First-principles data

WC gives CuGePSe [R3m, #160] a mean density of states in a window of roughly ±0.2 eV centred on E<sub>F</sub> of 0.178 states/eV per atom and a mean carrier speed at the Fermi energy of 4.099 10⁵ m/s.

DFT-r2SCAN gives GeSi9C2 [Pmm2] a minimum optical phonon frequency ω<sub>min</sub> at the Γ point (imaginary modes negative) of 89.41 cm^-1.

r2SCAN+D3(BJ)-ATM+SOC gives Ta2Nb2AsBi3 [Pmm2] (remark: doubtful: it includes the strain energy of another functional's geometry) an enthalpy of formation of 0.2 eV/atom.

DFT-PBEsol gives SrBiBO4 [C2/m] (on the lattice of BaBiBO4) a calculated lowest direct bandgap of 3.160 eV.

As measured, unstrained V2AlC (MAX phase, P63/mmc) has a band gap of 0 eV (a metal, no gap). DFT-HSE06 predicts that V2AlC MAX phase [P63/mmc] (-3% uniaxial strain along [11-20]) has a calculated band gap E<sub>g</sub> of 0.0 eV.

DFT (LDA) gives AuLaPdPt [Pmmm, #47] a mean density of states in a window of roughly ±0.2 eV centred on E<sub>F</sub> of 0.251 states/eV per atom and a mean carrier speed at the Fermi energy of 4.915 10⁵ m/s.

DFT-r2SCAN predicts that ScHfMo4 [F-43m] (at 5 GPa) (remark: without LO-TO splitting) has a top zone-centre optical mode of 337 cm^-1.

DFT-r2SCAN gives BaCuAlSi2 [I-4m2] an enthalpy of formation of -0.3 eV/atom.

G0W0+BSE gives CuF<sub>2</sub>K [R-3m, #166] a lowest direct exciton binding energy of 3.099 eV and a RI at 589 nm (incl. excitons) of 1.548.

TM predicts that PtS<sub>3</sub>SeZr [Cm, #8] has an effective mass of electrons of 0.48 m0.

r2SCAN+D3(BJ) gives Hg3Zn2Te5 [I-4m2] a hole conductivity effective mass (directional harmonic mean) of 0.071 m0.

DFT-HSE06 gives TaW2VP4 [P-6m2] a calculated band gap E<sub>g</sub> of 0.0 eV.